DFT results

Within r2SCAN, against HSE06's band edges, Na<sub>Cd</sub> in HgCd<sub>2</sub>O<sub>3</sub> in #166 is found to have a donor CTL below the CB minimum of 1.19 eV.

Within DFT (r2SCAN), Ba2CaIrO6 in Fm-3m is found to have a modulus of elasticity in shear of 66 GPa and a Young's modulus of 168 GPa.

Within DFT (r2SCAN), BaYCuSe<sub>3</sub>(010) in #63 is found to have a surface energy of 0.59 J/m².

The (013) surface of MnPd2 in Pnma was studied in DFT (r2SCAN), where its energy of adsorption of CO (r²SCAN meta-GGA) equals -1.955 eV.

Ag<sub>2</sub>MgGeSe<sub>4</sub> in #7 was studied in r2SCAN+rVV10, where its average volume per atom equals 25.4 Å3/atom.

Within HSE06 with spin-orbit coupling, bismuth arsenide in #160 is found to have a calculated E<sub>gap</sub> of 0.00 eV.

CrB-type titanium monoboride(010) was studied in r2SCAN+rVV10, where its surface energy equals 2.32 J/m².

Within G0W0 with spin-orbit coupling, Ga<sub>4</sub>GeSb<sub>2</sub>Te in #82 is found to have a calculated E<sub>gap</sub> of 0.68 eV.

Sr5Mo2N7 in P-1 was studied in hybrid DFT (HSE06), where its calculated smallest direct gap equals 2.11 eV and its calculated electronic band gap E<sub>g</sub> with SOC included equals 2.08 eV.

Na2CuP in Cmcm was studied in DFT (r2SCAN), where its ΔE<sub>f</sub> equals -0.47 eV atom⁻¹.

Within DFT (r2SCAN), BaOs<sub>4</sub>Sb<sub>12</sub> in #204 (non-spin-polarized) is found to have a ΔE<sub>f</sub> of -0.23 eV atom⁻¹.

HfTi<sub>2</sub>N in #20 was studied in DFT (r2SCAN), where its area-averaged γ of the equilibrium crystal shape (ECS) equals 2.365 J/m², its percentage area of the main crystallographic form in the equilibrium habit equals 40 %, its degree of flatness of the equilibrium particle shape equals 1.03, its elongation of the equilibrium crystal shape equals 1.09, its degree of sphericity of the equilibrium crystal habit equals 0.96 and its formation energy at a particle size of 5 nm equals -0.796 eV atom⁻¹.

Within optB86b-vdW, aluminium monotelluride in #194 is found to have a ρ<sub>calc</sub> of 4.09 g/cm³ and a ΔE vs. competing phases of -9 meV/atom.

Within r2SCAN+rVV10, LiSnBr<sub>3</sub>(01-12) in #161 is found to have a surface energy of 0.17 J/m².

Within r2SCAN+rVV10, MgHg<sub>3</sub>S<sub>4</sub> in #215 is found to have an incompressibility of 61 GPa.

RuIr3O8 in Immm was studied in DFT (r2SCAN), where its ΔE<sub>f</sub> equals -1.02 eV atom⁻¹.